{"compound": "Ba5ZnI4", "space_group": "I4/m, No. 87", "method": "r2SCAN+rVV10", "per-atom electron population of the occupied Ba(5p) states": 6.0, "EF-referenced center of mass of the occupied Ba 5p partial DOS [eV]": -14.90, "per-atom electron population of the occupied Zn(3d) states": 10, "EF-referenced center of mass of the occupied Zn 3d partial DOS [eV]": -7.04, "per-atom electron population of the occupied I(5p) states": 5.7, "EF-referenced center of mass of the occupied I 5p partial DOS [eV]": -5.46}
{"compound": "Zr4IrPd", "space_group": "Cmmm, No. 65", "system": "193Ir Mössbauer spectrum", "method": "DFT-r2SCAN", "chemical isomer shift of Ir relative to iridium metal [mm/s]": 2.09}
{"compound": "CrRh2O6", "space_group": "P4_2/mnm, No. 136", "method": "DFT-r2SCAN", "L* value": 57, "CIE 1976 a* coordinate": -1, "colour coordinate b*": -11, "colour coordinate C* (CIELAB)": 11}
{"compound": "ScMnRhPt", "space_group": "F-43m, No. 216", "method": "DFT-r2SCAN", "reflectance at 450 nm [%]": 38, "reflectance at 550 nm [%]": 46, "reflectance at 633 nm [%]": 55, "reflectance at 650 nm [%]": 57}
{"compound": "CaOs2O6", "space_group": "P-31m, No. 162", "method": "DFT-r2SCAN", "formation energy relative to the convex hull [meV atom⁻¹]": 6, "E_coh [eV/atom]": 5.59, "density [g/cm3]": 7.40, "ΔHf (incl. SOC) [eV/atom]": -1.666}
{"compound": "Nb2PtTe6", "space_group": "C2/m, No. 12", "method": "r2SCAN+rVV10", "modulus of rigidity (G) [GPa]": 16.7, "modulus of elasticity [GPa]": 42.9, "Poisson's ratio": 0.29, "density [g/cm3]": 7.74, "bulk modulus under hydrostatic loading [GPa]": 29.4, "elastic anisotropy (universal index)": 2.8}
{"compound": "Pu3I7Cl", "space_group": "P3m1, No. 156", "method": "r2SCAN+rVV10", "volume per atom [Å³/atom]": 42.5}
{"compound": "V5Ge3", "space_group": "P6_3/mcm, No. 193", "method": "DFT-r2SCAN", "plasma frequency ωp [eV]": 1.52, "root mean square (RMS) electron velocity on the Fermi surface [×10⁵ m/s]": 1.33, "interconnect figure of merit ρλ [×10⁻¹⁶ Ω m²]": 31.7, "min. plasma freq. [eV]": 1.47, "maximum plasma frequency [eV]": 1.61, "figure of merit ρλ along the optimal transport axis [×10⁻¹⁶ Ω m²]": 28.8}
{"compound": "Mg3Ni3PtO8", "space_group": "R-3m, No. 166", "method": "r2SCAN+U", "electron effective mass m* [m₀]": 0.90}
{"compound": "Ag2MgFeF7 weberite", "method": "r2SCAN+U", "band gap pressure coefficient [meV/GPa]": -47.6, "calculated bandgap volume deformation potential αV [eV]": 3.78, "calculated derivative of the smallest direct gap with respect to ln V [eV]": 4.08, "logarithmic volume derivative of the magnetic moment": 0.02, "bulk modulus under hydrostatic loading [GPa]": 79.4}
{"compound": "TiSn2O6", "space_group": "P4_2/mnm, No. 136", "method": "DFT-r2SCAN", "K/G": 2.08, "vl [km/s]": 7.64, "shear sound velocity [km/s]": 4.14, "average acoustic velocity [km/s]": 4.62, "Debye temperature θD [K]": 608, "theoretical minimum κL [W m⁻¹ K⁻¹]": 1.7}
{"compound": "La5ScMg6", "space_group": "Cmmm", "method": "DFT-r2SCAN", "plasma frequency ωp [eV]": 2.33, "root mean square (RMS) electron velocity on the Fermi surface [×10⁵ m/s]": 2.43, "interconnect figure of merit ρλ [×10⁻¹⁶ Ω m²]": 24.5, "min. plasma freq. [eV]": 2.17, "maximum plasma frequency [eV]": 2.50, "figure of merit ρλ along the optimal transport axis [×10⁻¹⁶ Ω m²]": 20.1}
{"compound": "HoTe2O5Cl", "space_group": "P-1, No. 2", "method": "r2SCAN+rVV10", "E_f [eV/atom]": -2.02}
{"compound": "Y4Ag2AuAl", "space_group": "R-3m, No. 166", "method": "DFT-r2SCAN", "absorption cross section per unit volume of a small sphere in water from 400 to 700 nm [μm²/μm³]": 22, "absorption cross section per unit volume of a small sphere in water from 700 to 1350 nm [μm²/μm³]": 8.8}
{"compound": "AgGeO3", "space_group": "Pmma, No. 51", "method": "r2SCAN+rVV10", "incompressibility [GPa]": 50}
{"compound": "BaSrAl", "space_group": "I4mm, No. 107", "method": "DFT-r2SCAN", "local magnetic moment on Ba [Bohr magnetons]": 0.05, "local magnetic moment on Al [Bohr magnetons]": -0.04}